Calculated properties

orthorhombic MnGe₂O₆ (#58)
functional: r2SCAN
shear modulus: 142 GPa
Young's modulus: 359 GPa

tetragonal BaLa₂Au₂ZnSb₄ (#122)
functional: r²SCAN+rVV10
shear modulus: 34 GPa
Young's modulus: 87 GPa

CdTe3 (C2/c)
functional: r²SCAN+rVV10
shear modulus: 18 GPa
Young's modulus: 43 GPa

rhombohedral Zr₄N₄SeBr₂ (#166)
functional: r²SCAN+D4
shear modulus: 30 GPa
Young's modulus: 78 GPa

tetragonal Ge₅AsTe₄ (#139)
functional: r²SCAN+rVV10
shear modulus: 21 GPa
Young's modulus: 55 GPa

orthorhombic ordered Ge₀.₇₅Si₀.₂₅O₂ (#65)
functional: r²SCAN+rVV10
shear modulus: 166 GPa
Young's modulus: 414 GPa

triclinic RaSiO₃ (#2)
functional: r2SCAN
shear modulus: 27 GPa
Young's modulus: 72 GPa

cubic Hf₂Mn₃Co (#212)
functional: r2SCAN
shear modulus: 86 GPa
Young's modulus: 209 GPa

rhombohedral AgUS₃ (#161)
functional: r2SCAN
shear modulus: 18 GPa
Young's modulus: 49 GPa

orthorhombic Ag₄Zn (#62)
functional: r2SCAN
shear modulus: 24 GPa
Young's modulus: 67 GPa

orthorhombic BeSiP₂ (#26)
functional: r2SCAN
shear modulus: 75 GPa
Young's modulus: 180 GPa

monoclinic Pb₃Hf₂O₉F₂ (#15)
functional: r²SCAN+rVV10
shear modulus: 50 GPa
Young's modulus: 129 GPa

monoclinic NiCo₂(PO₄)₂ (#12)
functional: r²SCAN+U
shear modulus: 75 GPa
Young's modulus: 195 GPa

trigonal Ca₁₀Sc₂N₇ (#164)
functional: PBEsol
shear modulus: 19 GPa
Young's modulus: 50 GPa

cubic BeAlB₃O₇ (#215)
functional: r2SCAN
shear modulus: 156 GPa
Young's modulus: 374 GPa

Ba2SrC6F5 (P63/mmc)
functional: r2SCAN
shear modulus: 49 GPa
Young's modulus: 128 GPa

rhombohedral BaCa₂WO₆ (#146)
functional: r²SCAN+U
shear modulus: 59 GPa
Young's modulus: 150 GPa

Ba2Zn5O7 (Pmn21)
functional: r2SCAN
shear modulus: 38 GPa
Young's modulus: 102 GPa

rhombohedral MnCo₄ (#166)
functional: r2SCAN
shear modulus: 102 GPa
Young's modulus: 259 GPa

triclinic Fe₂CoAs₂P₄ (#2)
functional: r2SCAN
shear modulus: 141 GPa
Young's modulus: 332 GPa

tetragonal Mn₃GeAs₄ (#121)
functional: r2SCAN
shear modulus: 11 GPa
Young's modulus: 31 GPa

cubic ZnGa₆SiAs₈ (#216)
functional: r2SCAN
shear modulus: 46 GPa
Young's modulus: 114 GPa

monoclinic BeCdZn₂P₄ (#4)
functional: r2SCAN
shear modulus: 47 GPa
Young's modulus: 117 GPa

hexagonal ThRhSn (#189)
functional: r²SCAN+rVV10
shear modulus: 55 GPa
Young's modulus: 146 GPa

cubic RaTcO₃ (#221)
functional: r2SCAN
shear modulus: 104 GPa
Young's modulus: 261 GPa

Bi2Ti2O7 (Ima2)
functional: r²SCAN+U
shear modulus: 30 GPa
Young's modulus: 84 GPa

cubic Lu₃GaN (#221)
functional: r2SCAN
shear modulus: 82 GPa
Young's modulus: 196 GPa

As2S3 (Pnma)
functional: r²SCAN+rVV10
shear modulus: 13 GPa
Young's modulus: 34 GPa
measured: As2S3 (amorphous): shear modulus = 6 GPa, Young's modulus = 15.9 GPa (298 K)

monoclinic Rh₆Sn₅Bi (#11)
functional: r2SCAN
shear modulus: 48 GPa
Young's modulus: 129 GPa

orthorhombic Cs₂NiTe₂ (#65)
functional: r²SCAN+rVV10
shear modulus: 12 GPa
Young's modulus: 31 GPa

triclinic Mg₃Mn₅O₄(BO₃)₄ (#1)
functional: r²SCAN+U
shear modulus: 66 GPa
Young's modulus: 169 GPa

monoclinic CaCo₂SiO₆ (#12)
functional: r²SCAN+rVV10
shear modulus: 85 GPa
Young's modulus: 213 GPa